Ni (001) on top of TaN (11$\bar{2}$0) (ε-TaN type)
functional: r2SCAN+rVV10
work of separation: 3.09 J/m^2
work of adhesion (capped at twice the metal surface energy): 3.09 J/m^2
Young contact angle θ$_Y$: 87 degrees
interfacial spacing d: 1.77 Å

Pb (111) on top of Sn-terminated orthorhombic perovskite-type CaSnO$_3$ (010)
functional: r2SCAN+rVV10
remark: this method failed a lab check: a work of adhesion's change between two substrates
work of separation: 0.89 J/m^2
work of adhesion (capped at twice the metal surface energy): 0.89 J/m^2
Young contact angle θ$_Y$: 23 degrees